## CoIrTi4 (P4/mmm, no. 123)
DFT-PBEsol results
remark: doubtful
total magnetic moment per atom: 0.03 μB/atom

## Sn2Fe3 (R-3m, no. 166)
PBEsol+DMFT results
maximum dynamically screened moment of a d shell in the paramagnetic state: 1.477 Bohr magnetons
largest instantaneous d-shell magnetic moment: 2.164 Bohr magnetons
quasiparticle mass enhancement factor m*/m_b: 3.592

## Cr6Ta7 (R-3m, no. 166)
DFT-r2SCAN results
density of states within about 0.4 eV of the Fermi energy: 0.772 states/eV per atom

## FeSi-type ruthenium monosilicide, +1.5% biaxial strain in the (111) plane, other dimensions held
DFT-PBEsol results
E_strain: 9.613 meV/atom
mean biaxial stress (tension positive): 7.664 GPa

## SrMg2P2O8 (R3m)
r2SCAN-L results
CBM effective mass: 0.48 mₑ

## In3B4N4P3 (R3m, no. 160)
r2SCAN+rVV10 results
calculated bandgap energy: 0.00 eV

## CuBSSe (Cc, no. 9), at 4 GPa
DFT-HSE06 results
a-axis lattice constant: 7.244 Å
b-axis lattice constant: 7.241 Å
lattice parameter c: 5.749 Å
density: 5.148 g cm⁻³
average nearest-neighbor distance: 2.036 Å
shortest Se–neighbor distance in the first coordination shell: 2.054 Å

## GaMnCu2 (Fm-3m, no. 225)
rVV10 results
density of states within about 0.2 eV of the Fermi energy: 0.348 states/eV per atom
mean magnitude of the group velocity on the Fermi surface: 7.284 10⁵ m/s
electron spin polarization in an energy window around E_F: -0.82 %
maximum spin magnetic moment on a single atom: 3.461 Bohr magnetons

## HfTaW2C4 (C2/m)
PET-OMat-S (machine-learned potential) results
volume per atom: 11.1 Å³ per atom

## MnCr5 (Cmmm, no. 65)
PET-OMat-S (machine-learned potential) results
lowest Γ-point phonon frequency excluding acoustic modes (imaginary reported as negative): 115.3 1/cm

## Ge2BiSc3Te8 (Pm, no. 6), +0.5% uniaxial strain along [010]
rev-vdW-DF2 results
calculated bandgap energy: 0.00 eV

## Mn2Co2Pd2GaAl (P-4m2)
r2SCAN+rVV10 results
formation energy per atom: -0.50 eV per atom